Computed values

SrPd2AsP (space group I4/mmm) by DFT (r2SCAN) → plasma frequency 3.87 eV, rms Fermi velocity 5.56 ×10⁵ m/s, resistivity times mean free path 20.0 ×10⁻¹⁶ Ω m², lowest plasma frequency 1.76 eV, highest plasma frequency 4.58 eV, resistivity times mean free path along best axis 14.6 ×10⁻¹⁶ Ω m²
Rb₃Np₃VS₈ (space group R3̄m) by r2SCAN+rVV10 → electron mass (in the ab plane) 2.4 m_e
MgWRh2 (space group P4/mmm) by DFT (r2SCAN) → resistivity times mean free path along worst axis 8.27 ×10⁻¹⁶ Ω m²
Sc₆MgAg₅ (space group Immm) by DFT (r2SCAN) → plasma frequency 3.71 eV, rms Fermi velocity 3.89 ×10⁵ m/s, resistivity times mean free path 14.6 ×10⁻¹⁶ Ω m², lowest plasma frequency 3.60 eV, highest plasma frequency 3.78 eV, resistivity times mean free path along best axis 13.9 ×10⁻¹⁶ Ω m²
AgIn (space group P-6m2) by DFT (r2SCAN) → absorption of a small sphere in water (400 to 700 nm) 7.7 μm²/μm³, absorption of a small sphere in water (700 to 1350 nm) 2.1 μm²/μm³
SrCu4Si2 (space group Cmmm) by DFT (r2SCAN) → width of hyperbolic range 0.00 eV, mean interband ε2 from 800 to 2500 nm 15
BaIn₄Bi₂ (space group P4₂/mnm) by r2SCAN+rVV10 → density 7.57 g/cm³
CsBa₂YBr₈ (space group P2/m) by r2SCAN with spin–orbit coupling → valence spin splitting 0.00 meV, valence spin splitting coefficient α 0.00 eV Å, conduction spin splitting 0.00 meV, conduction spin splitting coefficient α 0.00 eV Å
BaCu₂H₄ (space group Cc) by r2SCAN shifted to the HSE06 gap → refractive index at long wavelengths 2.43, electronic permittivity 5.91, refractive index at 589 nm 2.67, birefringence at long wavelengths 0.042, birefringence at 589 nm 0.034, onset of direct absorption at 1 per μm 2.79 eV
YFe2Al (space group Pmma) by DFT (r2SCAN) → permittivity at 633 nm (ε1) 0.37, permittivity at 633 nm (ε2) 19
Cs₂PdBi₂ (space group Cmcm) by r2SCAN with spin–orbit coupling → r2SCAN gap with the coupling 0.74 eV
francisite-type BiCu₃O₂(SeO₃)₂Br by hybrid DFT (HSE06) → calculated least direct gap 3.08 eV, calculated band gap with spin-orbit coupling 2.89 eV
Cs2CdBiH (space group P21/m) by r2SCAN+rVV10 → field gradient Vzz (H) 0.46 ×10²¹ V/m², field gradient's asymmetry (H) 0.06, quadrupole coupling size (H) 0.032 MHz, highest NQR line (H) 0.024 MHz
Sr₃Ir₂In₃ (space group C2/m) by DFT (r2SCAN) → states at the Fermi level 0.42 per eV per atom
Y3AsSe2 (space group Immm) by DFT (r2SCAN) → resistivity times mean free path along worst axis 18.8 ×10⁻¹⁶ Ω m²
Tl₄Sc₃NpTe₈ (space group R3̄m) by r2SCAN+rVV10 → distance to the next valence band of its spin 0.29 eV
Sr₃Rh₂Zn (space group R3̄c) by DFT (r2SCAN) → formation energy -0.29 eV/atom
SrSn₂S₄ (space group Pnma) by r2SCAN+rVV10 → electron effective mass 0.80 m_e
Ti₅Sn₂P₂ (space group Cmce) by DFT (r2SCAN) → calculated band gap with spin-orbit coupling 0.00 eV
LaPt₃Ge₂ (space group P6₃/mmc) by DFT (r2SCAN) → width of hyperbolic range 0.00 eV, mean interband ε2 from 800 to 2500 nm 32
CaPdPtIn₂ (space group P4/nmm) by DFT (r2SCAN) → width of hyperbolic range 0.00 eV, mean interband ε2 from 800 to 2500 nm 45
Nb₂CrPd₉ (space group P4/mmm) by DFT (r2SCAN) → nearest neighbours (Nb–Pd) 2.68 Å, nearest neighbours (Pd–Pd) 2.75 Å, nearest neighbours (Cr–Pd) 2.78 Å
SrLa₈Co₂ (space group C2/m) by DFT (r2SCAN) → mean Bader charge (Sr) 0.89 e, mean Bader charge (La) 0.33 e, mean Bader charge (Co) -1.74 e
ordered W₀.₅Mo₀.₅Ru₃ (space group P6̄m2) by DFT (r2SCAN) → mean interband ε2 from 800 to 2500 nm 55